| crystal | space group | method | result |
|---|---|---|---|
| HfZr2Ni4Bi2Sb2 | I-42m | DFT-r2SCAN | single-axis rms displacement u_rms (Hf, 298 K) 0.066 Å; single-axis rms displacement u_rms (Zr, 298 K) 0.065 Å; single-axis rms displacement u_rms (Ni, 298 K) 0.072 Å; single-axis rms displacement u_rms (Bi, 298 K) 0.074 Å; single-axis rms displacement u_rms (Sb, 298 K) 0.069 Å |
| monoclinic LiSmO2 | No. 14 | DFT-r2SCAN | single-axis rms displacement u_rms (Li, 298 K) 0.120 Å; single-axis rms displacement u_rms (Sm, 298 K) 0.063 Å; single-axis rms displacement u_rms (O, 298 K) 0.077 Å |
| rhombohedral TlYSe2 | No. 166 | r2SCAN+rVV10 | single-axis rms displacement u_rms (Tl, 298 K) 0.148 Å; single-axis rms displacement u_rms (Y, 298 K) 0.094 Å; single-axis rms displacement u_rms (Se, 298 K) 0.098 Å |
| scotlandite (lead sulfite) | - | DFT-r2SCAN | single-axis rms displacement u_rms (Pb, 298 K) 0.123 Å; single-axis rms displacement u_rms (S, 298 K) 0.097 Å; single-axis rms displacement u_rms (O, 298 K) 0.127 Å |
| rhombohedral BiCdO3 | No. 146 | DFT-r2SCAN | single-axis rms displacement u_rms (Bi, 298 K) 0.081 Å; single-axis rms displacement u_rms (Cd, 298 K) 0.091 Å; single-axis rms displacement u_rms (O, 298 K) 0.101 Å |
| C54 titanium digermanide | - | DFT-r2SCAN | single-axis rms displacement u_rms (Ti, 298 K) 0.065 Å; single-axis rms displacement u_rms (Ge, 298 K) 0.076 Å |
| orthorhombic K2PdS2 | No. 71 | DFT-r2SCAN | single-axis rms displacement u_rms (K, 298 K) 0.136 Å; single-axis rms displacement u_rms (Pd, 298 K) 0.095 Å; single-axis rms displacement u_rms (S, 298 K) 0.111 Å |
| tetragonal Mg2VO4 | No. 141 | r2SCAN+U | single-axis rms displacement u_rms (Mg, 298 K) 0.071 Å; single-axis rms displacement u_rms (V, 298 K) 0.061 Å; single-axis rms displacement u_rms (O, 298 K) 0.072 Å |
| monoclinic Ba2GaSnP | No. 11 | r2SCAN+rVV10 | single-axis rms displacement u_rms (Ba, 298 K) 0.116 Å; single-axis rms displacement u_rms (Ga, 298 K) 0.115 Å; single-axis rms displacement u_rms (Sn, 298 K) 0.115 Å; single-axis rms displacement u_rms (P, 298 K) 0.112 Å |
| mawsonite Cu6Fe2SnS8 | - | DFT-r2SCAN | single-axis rms displacement u_rms (Cu, 298 K) 0.119 Å; single-axis rms displacement u_rms (Fe, 298 K) 0.088 Å; single-axis rms displacement u_rms (Sn, 298 K) 0.091 Å; single-axis rms displacement u_rms (S, 298 K) 0.094 Å |
| triclinic barium hexatitanate | No. 2 | DFT-r2SCAN | single-axis rms displacement u_rms (Ba, 298 K) 0.095 Å; single-axis rms displacement u_rms (Ti, 298 K) 0.072 Å; single-axis rms displacement u_rms (O, 298 K) 0.076 Å |
| trigonal YCuZnAs2 | No. 156 | DFT-r2SCAN | single-axis rms displacement u_rms (Y, 298 K) 0.086 Å; single-axis rms displacement u_rms (Cu, 298 K) 0.120 Å; single-axis rms displacement u_rms (Zn, 298 K) 0.107 Å; single-axis rms displacement u_rms (As, 298 K) 0.085 Å |
| hexagonal Zr2SbP | No. 194 | DFT-r2SCAN | single-axis rms displacement u_rms (Zr, 298 K) 0.067 Å; single-axis rms displacement u_rms (Sb, 298 K) 0.068 Å; single-axis rms displacement u_rms (P, 298 K) 0.067 Å |
| monoclinic EuCdB5O10 | No. 14 | DFT-r2SCAN | single-axis rms displacement u_rms (Eu, 298 K) 0.074 Å; single-axis rms displacement u_rms (Cd, 298 K) 0.079 Å; single-axis rms displacement u_rms (B, 298 K) 0.070 Å; single-axis rms displacement u_rms (O, 298 K) 0.078 Å |
| triclinic MgFeP2O7 | No. 2 | r2SCAN+U | single-axis rms displacement u_rms (Mg, 298 K) 0.088 Å; single-axis rms displacement u_rms (Fe, 298 K) 0.088 Å; single-axis rms displacement u_rms (P, 298 K) 0.072 Å; single-axis rms displacement u_rms (O, 298 K) 0.093 Å |
| cubic BaBiF7 | No. 205 | DFT-r2SCAN | single-axis rms displacement u_rms (Ba, 298 K) 0.108 Å; single-axis rms displacement u_rms (Bi, 298 K) 0.088 Å; single-axis rms displacement u_rms (F, 298 K) 0.131 Å |
| orthorhombic SrGa2Te2Se2 | No. 66 | r2SCAN+rVV10 | single-axis rms displacement u_rms (Sr, 298 K) 0.130 Å; single-axis rms displacement u_rms (Ga, 298 K) 0.112 Å; single-axis rms displacement u_rms (Te, 298 K) 0.113 Å; single-axis rms displacement u_rms (Se, 298 K) 0.113 Å |
| L12 ScPd3 | Pm-3m | DFT-r2SCAN | single-axis rms displacement u_rms (Sc, 298 K) 0.081 Å; single-axis rms displacement u_rms (Pd, 298 K) 0.076 Å |
| trigonal YCuS2 | No. 156 | DFT-r2SCAN | single-axis rms displacement u_rms (Y, 298 K) 0.084 Å; single-axis rms displacement u_rms (Cu, 298 K) 0.120 Å; single-axis rms displacement u_rms (S, 298 K) 0.085 Å |
| ZnGaSnSb3 | Imm2 | r2SCAN+rVV10 | single-axis rms displacement u_rms (Zn, 298 K) 0.125 Å; single-axis rms displacement u_rms (Ga, 298 K) 0.115 Å; single-axis rms displacement u_rms (Sn, 298 K) 0.111 Å; single-axis rms displacement u_rms (Sb, 298 K) 0.108 Å |
| NaInO2 | R-3m | DFT-r2SCAN | single-axis rms displacement u_rms (Na, 298 K) 0.099 Å; single-axis rms displacement u_rms (In, 298 K) 0.065 Å; single-axis rms displacement u_rms (O, 298 K) 0.076 Å |
| trigonal Pb2(BO3)Br | No. 150 | DFT-r2SCAN | single-axis rms displacement u_rms (Pb, 298 K) 0.117 Å; single-axis rms displacement u_rms (B, 298 K) 0.113 Å; single-axis rms displacement u_rms (O, 298 K) 0.134 Å; single-axis rms displacement u_rms (Br, 298 K) 0.175 Å |
| D019 MoRh3 | No. 194 | DFT-r2SCAN | single-axis rms displacement u_rms (Mo, 298 K) 0.054 Å; single-axis rms displacement u_rms (Rh, 298 K) 0.056 Å |
| ZrMn6Sn6 | P6/mmm | DFT-r2SCAN | single-axis rms displacement u_rms (Zr, 298 K) 0.090 Å; single-axis rms displacement u_rms (Mn, 298 K) 0.087 Å; single-axis rms displacement u_rms (Sn, 298 K) 0.085 Å |
| monoclinic Na2Gd2MgSi4O12F2 | No. 14 | DFT-r2SCAN | single-axis rms displacement u_rms (Na, 298 K) 0.140 Å; single-axis rms displacement u_rms (Gd, 298 K) 0.069 Å; single-axis rms displacement u_rms (Mg, 298 K) 0.076 Å; single-axis rms displacement u_rms (Si, 298 K) 0.067 Å; single-axis rms displacement u_rms (O, 298 K) 0.089 Å; single-axis rms displacement u_rms (F, 298 K) 0.088 Å |
| wolframite-type gallium tantalate | No. 13 | DFT-r2SCAN | single-axis rms displacement u_rms (Ga, 298 K) 0.062 Å; single-axis rms displacement u_rms (Ta, 298 K) 0.055 Å; single-axis rms displacement u_rms (O, 298 K) 0.069 Å |
| nisbite (nickel diantimonide) | - | DFT-r2SCAN | single-axis rms displacement u_rms (Ni, 298 K) 0.076 Å; single-axis rms displacement u_rms (Sb, 298 K) 0.081 Å |
| hexagonal Hf3GaC2 | No. 194 | DFT-r2SCAN | single-axis rms displacement u_rms (Hf, 298 K) 0.051 Å; single-axis rms displacement u_rms (Ga, 298 K) 0.108 Å; single-axis rms displacement u_rms (C, 298 K) 0.061 Å |
| auricupride (Cu3Au) | - | DFT-r2SCAN | single-axis rms displacement u_rms (Cu, 298 K) 0.089 Å; single-axis rms displacement u_rms (Au, 298 K) 0.076 Å |
| orthorhombic zinc diselenite | No. 60 | DFT-r2SCAN | single-axis rms displacement u_rms (Zn, 298 K) 0.095 Å; single-axis rms displacement u_rms (Se, 298 K) 0.087 Å; single-axis rms displacement u_rms (O, 298 K) 0.112 Å |
| Mn-cordierite (Mn2Al4Si5O18) | - | r2SCAN+U | single-axis rms displacement u_rms (Mn, 298 K) 0.084 Å; single-axis rms displacement u_rms (Al, 298 K) 0.072 Å; single-axis rms displacement u_rms (Si, 298 K) 0.067 Å; single-axis rms displacement u_rms (O, 298 K) 0.095 Å |
| cubic CrGa4 | No. 229 | DFT-r2SCAN | single-axis rms displacement u_rms (Cr, 298 K) 0.054 Å; single-axis rms displacement u_rms (Ga, 298 K) 0.085 Å |